DFT results

| compound | system | functional | remark | result |
|---|---|---|---|---|
| N occupying the oxygen site in a-InGaZnO4 cooled from the melt at 3 K/ps | O site, defect-free cell: d(O–Zn) = 1.96 Å, d(O–Ga) = 2.02 Å, d(O–In) = 2.19, 2.26 Å | HSE06 | a learned potential made the glass; not checked against measurements, and a related check on crystals missed; the RPA puts such levels lower in energy; one site in one model | E_CBM - E(−/+) 0.93 eV |
| interstitial O in amorphous In-Ga-Zn oxide (In:Ga:Zn = 2:1:2) | at a site where it rests at charge 0 as a peroxide ion, with O bonded to Ga at 2.05 Å, In at 2.24 Å, and O bonded to Ga at 1.91 Å, In at 2.21 Å | HSE06 (relaxed in HSE06) | a learned potential made the glass; not checked against measurements, and a related check on crystals missed; one site in one model | E_CBM - E(−/0) 0.50 eV; E_CBM - E(2−/−) 0.96 eV; E(2−/0) - E_VBM 1.71 eV; E(−/0) - E_VBM 1.94 eV; E(2−/−) - E_VBM 1.48 eV |
| one F atom replacing one O atom in amorphous In-Ga-Zn oxide (In:Ga:Zn atomic ratio 1:3:6) | O site, first coordination shell in the undefected structure: 2 Ga (1.82, 1.83 Å) + 1 Zn (1.98 Å) | HSE06 | a learned potential made the glass; not checked against measurements; one site in one model; the ion has left its site, so it's more like an interstitial near a neutral vacancy | E_CBM - E(−/+) -0.17 eV |
| interstitial O2 in amorphous InGaZnO_x (In:Ga:Zn = 5:1:6) | at a site beside a void where it rests at charge 0 as a triplet O2 molecule, with O bonded to Zn at 2.41 Å, and O bonded to Zn at 2.44 Å, Zn at 2.47 Å | HSE06 | a learned potential made the glass; not checked against measurements, and a related check on crystals missed; one site in one model | E_CBM - E(2−/0) 0.36 eV; E_CBM - E(−/0) 0.65 eV; E_CBM - E(2−/−) 0.08 eV |
| interstitial O in a non-crystalline In-Ga-Zn mixed oxide (In:Ga:Zn = 2:1:1 by moles of metal) | at a site where it rests at charge 0 as a peroxide ion, with O bonded to Zn at 2.06 Å, In at 2.18 Å, In at 2.40 Å, and O bonded to In at 2.16 Å, In at 2.19 Å, Zn at 2.28 Å | r2SCAN | a learned potential made the glass; not checked against measurements, and a related check on crystals missed; the RPA puts such levels lower in energy; one site in one model | E_CBM - E(2−/0) 0.70 eV |
| interstitial O in amorphous In-Ga-Zn oxide (In:Ga:Zn = 3:2:1) | at a site where it rests at charge 0 as a peroxide ion, with O bonded to Ga at 1.93 Å, In at 2.28 Å, and O bonded to In at 2.25 Å | HISS | a learned potential made the glass; not checked against measurements, and a related check on crystals missed; one site in one model; includes a lasting rearrangement of the glass | E_CBM - E(2−/0) 1.23 eV; E(2−/0) - E_VBM 2.21 eV |
| vacancy of B beside an adatom of H in free-standing monolayer h-BN | - | r²SCAN+rVV10 | the conduction band edge is a weakly bound state; an unsure charge correction; such values missed their lab check | E_CBM - E(2−/−) -0.03 eV |
| F on O's site in amorphous In-Ga-Zn oxide (In:Ga:Zn = 2:2:1) | at an O site originally bonded to Ga at 1.83 Å, Ga at 1.87 Å, In at 2.19 Å | r2SCAN | a learned potential made the glass; not checked against measurements; one site in one model; in a larger cell the conduction band may take its electrons | E_CBM - E(−/+) -0.74 eV |
| interstitial O in amorphous In-Ga-Zn oxide (In:Ga:Zn = 4:1:1) | at a site where it rests at charge 0 as a peroxide ion, with O bonded to In at 2.22 Å, In at 2.30 Å, In at 2.30 Å, and O bonded to In at 2.16 Å, In at 2.17 Å | HSE06 (relaxed in HSE06) | a learned potential made the glass; not checked against measurements, and a related check on crystals missed; the RPA puts such levels lower in energy; one site in one model; includes a lasting rearrangement of the glass | E_CBM - E(2−/0) 0.60 eV |
| an O vacancy in amorphous In-Ga-Zn oxide (In:Ga:Zn = 2:1:3) | 162-atom sample no. 2 | HSE06 | a learned potential made the glass; not checked against measurements; the RPA puts such levels lower in energy | depth of the thermodynamic transition level ε(+2/0) below the CBM, using the most stable site for each charge -0.39 eV |
| interstitial O2 in amorphous InGaZnO_x (In:Ga:Zn = 1:2:1) | site beside a cavity, triplet O2 when q = 0, no metal–O bond at either end | DD-PBE0 | a learned potential made the glass; not checked against measurements, and a related check on crystals missed; one site in one model | E_CBM - E(2−/0) 0.93 eV; E_CBM - E(−/0) 1.16 eV; E_CBM - E(2−/−) 0.69 eV |
| one F atom replacing one O atom in amorphous In-Ga-Zn oxide (In:Ga:Zn atomic ratio 5:1:3) | at an O position whose bonds measured 1.90 and 2.10 Å to Zn and 2.11 and 2.15 Å to In before the defect was created | r2SCAN | a learned potential made the glass; not checked against measurements; one site in one model; in a larger cell the conduction band may take its electrons | E_CBM - E(−/+) -1.59 eV |